La2NbReN6 (space group R3) | r²SCAN+rVV10 | decomposition energy ΔEd (compound minus competing phases): -20 meV atom⁻¹